Calculated properties

Calculations on BW2 (space group I4/mcm) with DFT-PBE yield a net magnetic moment μ of 0.00 μB per atom.

Calculations on Bi2GeTe4 (space group R-3m) with DFT-r2SCAN yield a net magnetic moment μ of 0.00 μB per atom.

Calculations on CrO5Zr (space group P4/n) with DFT-HSE06 yield a calculated E_gap of 2.19 eV.

Calculations on B19 IrW (011) (space group Pmma) with DFT-PBE yield a γ_surf of 2.89 J m⁻².

Calculations on AlNdNi (101) (space group Pnma) with RPBE yield a RPBE adsorption energy of H of -0.75 eV, a RPBE adsorption energy of O of -1.95 eV and a RPBE adsorption energy difference E_ads(H) − E_ads(O) of 1.20 eV.

Calculations on Ag Σ5(210) with two Be with DFT-PBE yield a grain boundary energy (GBE) of -0.268 J m⁻², a work of separation of 1.70 J m⁻², a segregation energy E_seg of the most weakly bound solute atom of -1.05 eV and a grain boundary expansion of 0.572 Å.

Calculations on P at the S position (P_S) in NaS2Y (space group R-3m) with the study of a defect (r²SCAN, against HSE06's band edges) yield an E_f(defect) at EF = (EV + EC)/2 for the most favorable chemical potentials of 1.22 eV, a luminescence peak position of 1.46 eV and a classical capture barrier of 1.04 eV.

With DFT-r2SCAN, we obtain for O4SiTl2Zn (space group R3) a mass per unit volume of 7.83 g/cc, a ΔE vs. competing phases of 18 meV atom⁻¹ and a cohesive energy of the solid of 4.56 eV per atom.

With r²SCAN+rVV10, we obtain for Bi2Cl7Tl (space group P-1) a calculated minimum direct energy gap of 3.76 eV.

With r²SCAN+rVV10, we obtain for Cu2Y (011) (space group Imma) a γ_surf of 1.38 J m⁻².

With HSE (33% exact exchange) defect energies in mass action, we obtain for AlSb containing 10^20.4 Be atoms/cm³, grown at 850 °C and anion richness 0.65 (0 = anion-poor, 1 = anion-rich) a log10 of the hole concentration in cm⁻³ of 20.32 and a chemical potential excess over saturation of 0.452 eV.

Calculations on Pb3Cu2Si2S8 (space group C2) with r²SCAN+rVV10 yield a mass per unit volume of 5.11 g/cc, a ΔE vs. competing phases of 76 meV atom⁻¹ and a cohesive energy of the solid of 4.03 eV per atom.